At the DFT-r2SCAN level, Zn₅S₂SeTe₂ (Cm) (ε_biax = -1% in the (001) plane) shows an energy relative to the unstrained structure of 1.473 meV/atom and an avg. in-plane stress (+ = tension) of -1.014 GPa.

At the DFT (LDA) level, Ba2NbSnO6 (P4/mmm) shows an average DOS within approximately ±0.2 eV of the Fermi level of 0.346 states/eV per atom.